First-principles data

Hf<sub>6</sub>Fe<sub>2</sub>CoN<sub>6</sub> (space group Fmmm, #69) | r2SCAN | average nearest-neighbor distance around Fe (CN = 2): 1.952 angstrom
Ba<sub>6</sub>FeCoC<sub>8</sub> (space group P-1, #2) | PBEsol | average nearest-neighbor distance around Fe (CN = 2): 1.845 angstrom